First-principles data

[r2SCAN+rVV10] ZrO2 (polar orthorhombic, Pca2_1) with Mg on 3.12% of cation sites and O-site vacancies of which 1.56% of O sites are compensating and 1.56% uncompensated, zero pressure, one Zr31MgO62 SQS: mean Bader charge of Mg = 1.77 e, mean Bader charge of Zr = 2.65 e, mean Bader charge of O = -1.35 e
[TASK on r2SCAN geometries] bulk GaP (F-43m) in which C substitutes for 6.25% of the P (N_C = 1.5×10²¹ cm⁻³), neutral dopants on a regular lattice, r2SCAN cell of the dopant-free crystal, SOC off (remark: not checked against measurements): Fermi level below the valence band edge = 0.339 eV, Fermi level below the conduction band edge = 2.716 eV
[HSE06 ΔSCF on r2SCAN+rVV10 geometries] clean (0001) face of Al2O3 in the alpha phase, surface Al atom (bonded to 3 O, and to F of the adsorbate; 0.3 Å above the adsorbate-free surface's top heavy atom; one of 3 alike) beside intact adsorbed TaF5, at a coverage of 0.73/nm² (remark: its lab check passed, but had no case like this; its calibration, in a metal, may not carry over): core-level Al 2p3/2 binding energy (from the vacuum level of the adsorbate-free surface, calibrated to one measured line) = 79.25 eV
[r2SCAN+rVV10] an adatom of As on free-standing monolayer 2H-MoS2: most stable charge with Fermi level in mid gap = 0.00 e
[G0W0@ωB97X-D3(BJ)//ωB97X-D3(BJ)] gaseous Ga(OAc), name: (acetato)gallium (remark: not checked against measurements): binding energy of occupied level 2 (counted from the highest, with levels of like energy grouped) = 11.1 eV, binding energy of occupied level 3 (counted from the highest, with levels of like energy grouped) = 13.2 eV, binding energy of occupied level 4 (counted from the highest, with levels of like energy grouped) = 13.9 eV, binding energy of occupied level 5 (counted from the highest, with levels of like energy grouped) = 14.5 eV, binding energy of occupied level 6 (counted from the highest, with levels of like energy grouped) = 16.0 eV, binding energy of occupied level 7 (counted from the highest, with levels of like energy grouped) = 16.2 eV
[r2SCAN-D4//ωB97X-D3(BJ)] polar dissociation of an isolated LaCl3(CO) molecule to LaCl2(CO)⁺ and Cl⁻ by electron impact (remark: not checked against measurements): thermochemical threshold energy at 0 K = 7.58 eV
[LC-ωPBE-D3(BJ)/SMD//B3LYP-D4] reaction of H3O⁺(aq) with the InSb model cluster In(OH)2(H2O)-SbH2 that hydrolyzes the In–Sb bond, extra explicit H2O: 3, etchant: 1 mol/L, reaction type: hydrolysis (remark: this method missed its lab check; the metal has fewer neighbors than in many solids, so may react far more easily than its film; the metal may hold too few waters; ωB97M-V's barriers on metals are below measured ones): log10 of the Eyring rate per bond in s⁻¹ (25 °C, 1 mol/L of etchant) = -7.2
[G0W0@ωB97X-D3(BJ)//ωB97X-D3(BJ)] gaseous SiH2(SMe), name: dihydrido(methanethiolato)silicon (remark: not checked against measurements): binding energy of occupied level 7 (counted from the highest, with levels of like energy grouped) = 13.4 eV, binding energy of occupied level 8 (counted from the highest, with levels of like energy grouped) = 15.3 eV, binding energy of occupied level 9 (counted from the highest, with levels of like energy grouped) = 16.8 eV, binding energy of occupied level 10 (counted from the highest, with levels of like energy grouped) = 17.3 eV, binding energy of occupied level 11 (counted from the highest, with levels of like energy grouped) = 21.0 eV, binding energy of occupied level 12 (counted from the highest, with levels of like energy grouped) = 24.5 eV